We ran DFT (r2SCAN) on the fcc rhodium (111) junction with a 4-atomic-plane rock-salt TiN(001) liner (lowest layer named first, shared in-plane supercell holding 16:11:16 surface cells, peak strain 1.6%, angle between close-packed rows across the lower interface 4°, across the upper 4°, metal on the two sides in twinned orientations) (remark: an idealized interface) and found that its net Bader charge per area of the lower Rh is -2.4 e/nm², its net Bader charge per area of the TiN is 4.7 e/nm² and its net Bader charge per area of the upper Rh is -2.4 e/nm².

We ran DFT (r2SCAN) on the fcc Rh(111) / Os2Al3-type Ru2Al3(110) junction (listed from the bottom up, matched at 15:3 surface cells, strained by up to 1.5%, each crystal's close-packed rows turned from the last one's by 25°) (remark: an idealized interface) and found that its net Bader charge per area of the lower Rh is -6.2 e/nm² and its net Bader charge per area of the upper Ru2Al3 is 6.2 e/nm².

We ran DFT (r2SCAN) on the fcc Rh(111) / D022 Al3Nb(112) junction (from bottom to top, interface supercell of 13:3 surface cells, strain no more than 2.4%, close-packed rows 21° off those of the crystal before) (remark: an idealized interface) and found that its net Bader charge per area of the lower Rh is -10.1 e/nm² and its net Bader charge per area of the upper Al3Nb is 10.1 e/nm².

When the fcc Rh(111)/CsCl-type RuSi(110) interface (listed bottom to top, 15:8 surface-cell match, strain ≤ 1.1%, close-packed rows parallel) is calculated with DFT (r2SCAN) (remark: an idealized interface), the net Bader charge per area of the lower Rh is -2.9 e/nm² and the net Bader charge per area of the upper RuSi is 2.9 e/nm².

We ran DFT (r2SCAN) on the fcc Rh(111)/CsCl-type RhAl(110) interface (listed bottom to top, 10:5 surface-cell match, strain ≤ 2.4%, close-packed rows parallel) (remark: an idealized interface) and found that its net Bader charge per area of the lower Rh is -4.9 e/nm² and its net Bader charge per area of the upper RhAl is 4.9 e/nm².

We ran DFT (r2SCAN) on the fcc Rh(111) / 4 atomic planes of hcp Ru(0001) / fcc Rh(111) junction (listed from the bottom up, strained by up to 0.4%, close-packed rows parallel, the two leads twinned) (remark: an idealized interface) and found that its net Bader charge per area of the lower Rh is -1.3 e/nm², its net Bader charge per area of the Ru is 2.5 e/nm² and its net Bader charge per area of the upper Rh is -1.2 e/nm².

We ran DFT (r2SCAN) on the fcc Rh(111) / ~10 Å melt-quenched TaN / fcc Rh(111) junction (minimum-energy sample among 3 small ones, layers listed bottom up, close-packed directions aligned, leads in twin orientation) (remark: a learned potential made the glass; the film is partly ordered) and found that its net Bader charge per area of the lower Rh is -5.2 e/nm², its net Bader charge per area of the TaN is 11.4 e/nm² and its net Bader charge per area of the upper Rh is -6.2 e/nm².

When the fcc Rh(111) / 7 atomic planes of bcc W(110) / fcc Rh(111) junction (listed from the bottom up, matched at 6:5:6 surface cells, strained by up to 2.6%, each crystal's close-packed rows turned from the last one's by 19° then 19°, the two leads twinned) is calculated with DFT (r2SCAN) (remark: an idealized interface), the net Bader charge per area of the lower Rh is -4.4 e/nm², the net Bader charge per area of the W is 8.7 e/nm² and the net Bader charge per area of the upper Rh is -4.4 e/nm².

When the fcc Rh(111)/MnP-type PtSi(010) interface (from bottom to top, interface supercell of 16:3 surface cells, strain no more than 2.2%, close-packed rows 8° off those of the crystal before) is calculated with DFT (r2SCAN) (remark: an idealized interface), the net Bader charge per area of the lower Rh is -3.0 e/nm² and the net Bader charge per area of the upper PtSi is 3.0 e/nm².